AuNb6Pt (Pm-3)
functional: DFT-r2SCAN
interband ε2 (3 eV): 18
interband ε2 (5 eV): 10

Cu3S2 (Cm)
functional: DFT-r2SCAN
interband ε2 (0.5 eV): 26
interband ε2 (0.75 eV): 14
interband ε2 (1 eV): 6.2
interband ε2 (1.25 eV): 2.5
interband ε2 (1.5 eV): 1.1
interband ε2 (2 eV): 1.1

barium monogermanide (BaGe) (I41/amd)
functional: DFT-r2SCAN
interband ε2 (0.5 eV): 14
interband ε2 (0.75 eV): 15
interband ε2 (1 eV): 7.8
interband ε2 (1.25 eV): 5.8
interband ε2 (1.5 eV): 8.3
interband ε2 (2 eV): 13

HfPdTi2 (P4mm)
functional: DFT-r2SCAN
interband ε2 (3 eV): 14
interband ε2 (5 eV): 9.2

Ir3La2MgP4 (P-4m2)
functional: DFT-r2SCAN
interband ε2 (3 eV): 11
interband ε2 (5 eV): 9.7

Ge2Pd6Pt (R-3m)
functional: DFT-r2SCAN
interband ε2 (0.5 eV): 73
interband ε2 (0.75 eV): 62
interband ε2 (1 eV): 36
interband ε2 (1.25 eV): 33
interband ε2 (1.5 eV): 30
interband ε2 (2 eV): 21

Ge2Ir3 (Cmcm)
functional: DFT-r2SCAN
interband ε2 (3 eV): 18
interband ε2 (5 eV): 11

Co7Fe (Fmmm)
functional: DFT-r2SCAN
interband ε2 (3 eV): 17
interband ε2 (5 eV): 4.4

Ba2Ru2Ge2C (C2/m)
functional: DFT-r2SCAN
interband ε2 (0.5 eV): 15
interband ε2 (0.75 eV): 19
interband ε2 (1 eV): 18
interband ε2 (1.25 eV): 13
interband ε2 (1.5 eV): 13
interband ε2 (2 eV): 11

TaFe4Pt (F-43m)
functional: DFT-r2SCAN
interband ε2 (0.5 eV): 83
interband ε2 (0.75 eV): 87
interband ε2 (1 eV): 56
interband ε2 (1.25 eV): 39
interband ε2 (1.5 eV): 35
interband ε2 (2 eV): 27

Cu2MgY (Amm2)
functional: DFT-r2SCAN
interband ε2 (3 eV): 9.2
interband ε2 (5 eV): 5.0

Ag2In2Mg5 (Cmce)
functional: DFT-r2SCAN
interband ε2 (3 eV): 4.3
interband ε2 (5 eV): 1.2

AsORuTb (P4/nmm)
functional: DFT-r2SCAN
interband ε2 (3 eV): 11
interband ε2 (5 eV): 5.3

Ba3PtAg (Cmmm)
functional: DFT-r2SCAN
interband ε2 (3 eV): 5.4
interband ε2 (5 eV): 3.6

TaFe5 (Cmmm)
functional: DFT-r2SCAN
interband ε2 (3 eV): 21
interband ε2 (5 eV): 10

L12 Co3V
functional: DFT-r2SCAN
interband ε2 (3 eV): 33
interband ε2 (5 eV): 5.9

In3IrSi2Y3 (P-62m)
functional: DFT-r2SCAN
interband ε2 (3 eV): 20
interband ε2 (5 eV): 8.1

As2Pb2Po5 (P-3m1)
functional: r²SCAN+rVV10
interband ε2 (3 eV): 6.7
interband ε2 (5 eV): 1.7

Ca3Rh (Cmcm)
functional: r²SCAN+rVV10
interband ε2 (3 eV): 6.5
interband ε2 (5 eV): 2.6

CrIr6Mo (P-6m2)
functional: DFT-r2SCAN
interband ε2 (3 eV): 35
interband ε2 (5 eV): 11

AlAu2Cu3 (Cmmm)
functional: DFT-r2SCAN
interband ε2 (0.5 eV): 106
interband ε2 (0.75 eV): 45
interband ε2 (1 eV): 25
interband ε2 (1.25 eV): 22
interband ε2 (1.5 eV): 13
interband ε2 (2 eV): 5.4

MgPd5Ag2 (I4/mmm)
functional: DFT-r2SCAN
interband ε2 (0.5 eV): 77
interband ε2 (0.75 eV): 51
interband ε2 (1 eV): 44
interband ε2 (1.25 eV): 33
interband ε2 (1.5 eV): 24
interband ε2 (2 eV): 16

InPtSn (F-43m)
functional: DFT-r2SCAN
interband ε2 (0.5 eV): 30
interband ε2 (0.75 eV): 25
interband ε2 (1 eV): 17
interband ε2 (1.25 eV): 14
interband ε2 (1.5 eV): 13
interband ε2 (2 eV): 12

Zr2Pd2Al (P4/mbm)
functional: DFT-r2SCAN
interband ε2 (3 eV): 15
interband ε2 (5 eV): 9.2